Calculated properties

formula  symmetry  case  method  remark  result
triclinic Hf2Sn2SeS7  P1  +0.5% isotropic strain within the (001) plane  PBEsol  -  energy relative to the unstrained structure 0.383 meV/atom; avg. in-plane stress (+ = tension) 0.678 GPa
rock-salt calcium monotelluride  Fm-3m  uniaxial [001] strain of +2%  PBEsol  -  energy relative to the unstrained structure 3.142 meV/atom; uniaxial tensile stress (negative in compression) 1.594 GPa
rhombohedral Nb2CN  R-3m  +1% isotropic strain within the (10-10) plane  PET-OMat-S (machine-learned potential)  -  energy relative to the unstrained structure 3.621 meV/atom; avg. in-plane stress (+ = tension) 5.045 GPa
monoclinic Bi4AsTe4Cl  C2/m  -2% isotropic strain within the (100) plane  PBE+D3(BJ)  -  energy relative to the unstrained structure 5.256 meV/atom; avg. in-plane stress (+ = tension) -1.296 GPa
monoclinic TaNbO5  Pm  +2% isotropic strain within the (001) plane  PBEsol  -  energy relative to the unstrained structure 15.19 meV/atom; avg. in-plane stress (+ = tension) 9.027 GPa
cubic tin monotelluride  -  +2.25% isotropic strain within the (0001) plane  PBEsol  -  energy relative to the unstrained structure 6.494 meV/atom; avg. in-plane stress (+ = tension) 1.471 GPa
triclinic Al2TaNbN4O2  P1  uniaxial [100] strain of -0.8%  PET-OMat-S (machine-learned potential)  -  energy relative to the unstrained structure 0.316 meV/atom; uniaxial tensile stress (negative in compression) -0.755 GPa
hexagonal ScTaN2  P63/mmc  sheared by +2.25% between the [11-20] and [0001] axes  MACE-MPA-0 (machine-learned potential)  -  energy relative to the unstrained structure 3.198 meV/atom; shearing stress 4.199 GPa
trigonal ordered InAs0.5Sb0.5  P3m1  uniaxial [0001] strain of +3%  PET-OMat-S (machine-learned potential)  -  energy relative to the unstrained structure 7.228 meV/atom; uniaxial tensile stress (negative in compression) 2.239 GPa
trigonal ordered In0.75Ga0.25Se  P3m1  +2% isotropic strain within the (10-10) plane  MACE-MPA-0+D3(BJ) (machine-learned potential)  -  energy relative to the unstrained structure 3.673 meV/atom; avg. in-plane stress (+ = tension) 0.968 GPa
rhombohedral Si7Ge3Sn4  R3m  (10-10) in-plane biaxial strain of +3%, no out-of-plane cell relaxation  PET-OMAD-S (machine-learned potential)  -  energy relative to the unstrained structure 19.23 meV/atom; avg. in-plane stress (+ = tension) 3.996 GPa
monoclinic Cu2CdSnO4  C2/m  (001) in-plane biaxial strain of +1.5%, no out-of-plane cell relaxation  PBE+U+D3(BJ)  -  energy relative to the unstrained structure 5.913 meV/atom; avg. in-plane stress (+ = tension) 4.170 GPa
trigonal W2MoN3  P3m1  +1% isotropic strain within the (0001) plane  PBE  doubtful  energy relative to the unstrained structure 2.934 meV/atom
Cu2CdTiS4  I-42m  -2.25% biaxial strain in the (110) plane  r2SCAN  -  energy relative to the unstrained structure 6.929 meV/atom; avg. in-plane stress (+ = tension) -2.454 GPa
tetragonal CoNiSi4  I41/amd  uniaxial [110] strain of +0.8%  MACE-MPA-0 (machine-learned potential)  -  energy relative to the unstrained structure 0.497 meV/atom; uniaxial tensile stress (negative in compression) 1.532 GPa
Chevrel-phase LiMo6Se8  -  -3% isotropic strain within the (0001) plane  PET-MAD-S 1.6 (machine-learned potential)  -  energy relative to the unstrained structure 6.660 meV/atom; avg. in-plane stress (+ = tension) -1.776 GPa
wurtzite MgO  P63mc  +1.6% uniaxial strain along [0001]  PBE  -  energy relative to the unstrained structure 0.665 meV/atom; uniaxial tensile stress (negative in compression) 1.185 GPa
orthorhombic NbW3Se8  Imm2  (010) in-plane biaxial strain of +2%, no out-of-plane cell relaxation  PBE+D3(BJ)  -  energy relative to the unstrained structure 10.74 meV/atom; avg. in-plane stress (+ = tension) 4.191 GPa
trigonal CdZn2S3  P3m1  -0.8% isotropic strain within the (0001) plane  Stillinger-Weber (force field)  -  energy relative to the unstrained structure 1.256 meV/atom; avg. in-plane stress (+ = tension) -1.154 GPa
monoclinic zirconium oxide  P21/c  uniaxial [001] strain of -2%  LDA  -  energy relative to the unstrained structure 2.497 meV/atom; uniaxial tensile stress (negative in compression) -3.068 GPa
monoclinic Sr2RuSnO6  C2/m  +2% isotropic strain within the (100) plane  MACE-MPA-0 (machine-learned potential)  -  energy relative to the unstrained structure 8.042 meV/atom; avg. in-plane stress (+ = tension) 4.736 GPa
rhombohedral ordered ZnSe0.5Te0.5  R3m  (0001) in-plane biaxial strain of -3%, no out-of-plane cell relaxation  PET-MAD-S 1.6 (machine-learned potential)  -  energy relative to the unstrained structure 19.60 meV/atom; avg. in-plane stress (+ = tension) -4.377 GPa
monoclinic InGa2AlO6  Cm  sheared by +0.75% between the [001] and [010] axes  MACE-MPA-0 (machine-learned potential)  -  energy relative to the unstrained structure 0.078 meV/atom; shearing stress 0.289 GPa
Ge13Si3  Cm  -1% uniaxial strain along [010]  PBE  -  energy relative to the unstrained structure 0.945 meV/atom; uniaxial tensile stress (negative in compression) -1.266 GPa
monoclinic SrNb2C2  P2/m  -2% isotropic strain within the (001) plane  PET-OMat-S (machine-learned potential)  -  energy relative to the unstrained structure 9.098 meV/atom; avg. in-plane stress (+ = tension) -4.279 GPa
Zr5C2N3  R-3m  +2.4% biaxial strain in the (0001) plane  SevenNet-l3i5 (machine-learned potential)  -  energy relative to the unstrained structure 18.55 meV/atom; avg. in-plane stress (+ = tension) 9.505 GPa
tetragonal ordered Hf0.75Zr0.25O2  P-42m  uniaxial [001] strain of +2%  PBEsol  -  energy relative to the unstrained structure 3.819 meV/atom; uniaxial tensile stress (negative in compression) 5.455 GPa
H3Cu2O3Cl  R-3m  +2.4% biaxial strain in the (10-10) plane  MACE-MPA-0 (machine-learned potential)  -  energy relative to the unstrained structure 2.489 meV/atom; avg. in-plane stress (+ = tension) 1.658 GPa
HgZnS2  P3m1  +1% biaxial strain in the (10-10) plane, other dimensions held  PBE+D3(BJ)  -  energy relative to the unstrained structure 2.111 meV/atom; avg. in-plane stress (+ = tension) 1.379 GPa
NbCoSn half-Heusler  -  +1.5% isotropic strain within the (001) plane  PBE  -  energy relative to the unstrained structure 7.651 meV/atom; avg. in-plane stress (+ = tension) 4.612 GPa
tetragonal PbSn4S5  I4/mmm  +1.5% isotropic strain within the (001) plane  r2SCAN  -  energy relative to the unstrained structure 5.161 meV/atom; avg. in-plane stress (+ = tension) 2.164 GPa
orthorhombic LuGaPAs  Pmm2  -1.6% isotropic strain within the (010) plane  PBEsol  -  energy relative to the unstrained structure 4.742 meV/atom; avg. in-plane stress (+ = tension) -1.795 GPa